Computed values

1. Cs2CdNiF6 (Fm-3m, No. 225), Ga substituting for Cd (GaCd), substituted fraction x = 1/4: PBEsol (remark: not the ground state) net spin magnetization integrated over the cell 7 μ_B, largest on-site spin moment 1.620 μ_B
2. InGa3Al4P8 (R3m, No. 160), neutral P monovacancy (VP) (site 8 of 8), periodic cell with 48 atoms: PBEsol (remark: doubtful) net spin magnetization integrated over the cell 0.996 μ_B
3. Cs2NaMnH6 (P-3m1, No. 164), neutral Na monovacancy (VNa), periodic cell with 60 atoms: MGGAC net spin magnetization integrated over the cell 13 μ_B, largest on-site spin moment 2.642 μ_B
4. InGa7Se6S2 (P3m1, No. 156), Cd substituting for In (CdIn), substituted fraction x = 1/4: rVV10 (remark: doubtful) net spin magnetization integrated over the cell 0.211 μ_B, largest on-site spin moment 0.011 μ_B
5. Al7P6As (Imm2, No. 44), Mg substituting for Al (MgAl) (site 1 of 4), substituted fraction x = 1/14: PBEsol (remark: doubtful: the moment doesn't fit the electron count, so bands are partly filled on this k-mesh) net spin magnetization integrated over the cell 0.627 μ_B, largest on-site spin moment 0.079 μ_B
6. YGaAl6N8 (P-42m, No. 111), neutral N monovacancy (VN) (next to 3 Al and 1 Ga), periodic cell with 32 atoms: r²SCAN+D3(BJ) (remark: doubtful: the moment doesn't fit the electron count, so bands are partly filled on this k-mesh) net spin magnetization integrated over the cell 0.852 μ_B, largest on-site spin moment 0.059 μ_B
7. stannite-type copper cobalt germanium sulfide, Cd substituting for Cu (CdCu), substituted fraction x = 1/8: AK13 (remark: not the ground state) net spin magnetization integrated over the cell 11 μ_B, largest on-site spin moment 2.278 μ_B
8. Fe2TlSnO6 (R3, No. 146), As substituting for Sn (AsSn), substituted fraction x = 1/4: HSE06 (remark: doubtful: the cells may differ in a second way, such as a distortion that only some of them made, so their differences needn't come from the stated change) net spin magnetization integrated over the cell 1 μ_B
9. LiAgAl2Se4 (I-4), neutral Al vacancy (site 2 of 2), 32-atom cell: PBEsol (remark: doubtful) net spin magnetization integrated over the cell 0.260 μ_B, largest on-site spin moment 0.023 μ_B
10. cubic perovskite strontium metasilicate, Nb substituting for Si (NbSi), x_Nb = 7.14%: OFR2 net spin magnetization integrated over the cell 0.999 μ_B, largest on-site spin moment 0.726 μ_B
11. Sr2MnTe2F2 (P-4m2, No. 115), neutral Sr monovacancy (VSr), periodic cell with 28 atoms: r²SCAN+rVV10 (remark: doubtful) net spin magnetization integrated over the cell 0.443 μ_B, largest on-site spin moment 4.371 μ_B
12. copper aluminate (I41/amd, No. 141), Mg substituting for Cu (MgCu), substituted fraction x = 1/4: HSE06 net spin magnetization integrated over the cell 3 μ_B, largest on-site spin moment 0.823 μ_B
13. ilmenite-type ZnGeO3 (R-3), Ni substituting for Zn, 1 in 8: PBEsol+SOC net spin magnetization integrated over the cell 1.997 μ_B, largest on-site spin moment 1.559 μ_B, maximum absolute local orbital moment 0.147 μ_B
14. Sr2ZrTiO6 (C2/m), neutral O vacancy (4-fold site), 30-atom cell: r²SCAN net spin magnetization integrated over the cell 1.96 μ_B, largest on-site spin moment 0.263 μ_B
15. ScIn3Al4N8 (P3m1), Cd substituting for Al (site 2 of 4), 8.33% Cd: SCAN (remark: doubtful) net spin magnetization integrated over the cell 0.484 μ_B, largest on-site spin moment 0.070 μ_B
16. Na2CoSe2 (Ibam, No. 72), Au substituting for Co (AuCo), substituted fraction x = 1/6: HSE06 (remark: not the ground state; doubtful: the run may have ended in a false, metastable or unconverged electronic or spin state) net spin magnetization integrated over the cell 14 μ_B, largest on-site spin moment 2.469 μ_B